| formula | system | method | remark | result |
|---|---|---|---|---|
| 3C-SiC (F-43m) with Ge on 3.7% of the C sites (1.8×10²¹ cm⁻³) | periodic array of neutral dopants, at the undoped r2SCAN lattice, no spin-orbit coupling | TASK on r2SCAN geometries | not checked against measurements; the valence band edge is ill-defined | shift on doping of the lowest level into which the valence band edge splits -0.312 eV; spectral weight of the lowest level into which the valence band edge splits 61 %; shift on doping of the second-lowest level into which the valence band edge splits 0.851 eV; spectral weight of the second-lowest level into which the valence band edge splits 35 % |
| Sb-doped 4H-SiC (P6₃mc, 3.0×10²¹ cm⁻³, 6.25% of C sites substituted) | periodic array of neutral dopants, site beside 4 Si (hexagonal), at the undoped r2SCAN lattice, site symmetry 3m, no spin-orbit coupling | LAK on r2SCAN geometries | not checked against measurements; another form is close in energy, and other methods may prefer it; the valence band edge is ill-defined | shift on doping of the lowest level into which the valence band edge splits (majority spin) -0.390 eV; spectral weight of the lowest level into which the valence band edge splits (majority spin) 65 %; shift on doping of the second-lowest level into which the valence band edge splits (majority spin) 1.871 eV; spectral weight of the second-lowest level into which the valence band edge splits (majority spin) 24 % |
| 2H-MoS2 (P63/mmc) with V on 12.5% of the Mo sites (2.3×10²¹ cm⁻³) | bulk layered crystal, periodic array of neutral dopants, at the undoped r2SCAN+rVV10 lattice, no spin-orbit coupling | HSE06 on r2SCAN+rVV10 geometries | not checked against measurements | shift on doping of the lowest level into which the valence band edge splits -0.808 eV; spectral weight of the lowest level into which the valence band edge splits 10 %; shift on doping of the second-lowest level into which the valence band edge splits 0.365 eV; spectral weight of the second-lowest level into which the valence band edge splits 90 % |
| P6₃mc phase of ZnO with 1.39% of its zinc atoms replaced by germanium (5.9×10²⁰ cm⁻³) | periodic array of neutral dopants, at the undoped r2SCAN lattice, no spin-orbit coupling | DFT (r2SCAN) | not checked against measurements | shift on doping of the lowest level into which the valence band edge splits -0.296 eV; spectral weight of the lowest level into which the valence band edge splits 16 %; shift on doping of the second-lowest level into which the valence band edge splits 0.042 eV; spectral weight of the second-lowest level into which the valence band edge splits 77 % |